Calculated properties

Crystal; Space group; Case; Theory; Remark; Cell spin magnetic moment [μ_B]; Largest single-site spin moment (m_max) [μ_B]; Largest absolute orbital contribution to an atom's magnetic moment [μ_B]
CdZn2S3; R3m; Sb substituting for Zn (site 1 of 2), 1 in 8; PBEsol+SOC; doubtful: the moment doesn't fit the electron count, so bands are partly filled on this k-mesh; 0.893; 0.234; 0.003